DFT results

CaZrTeO6 in P312, no. 149 | r²SCAN | electronic permittivity by r2SCAN: 3.56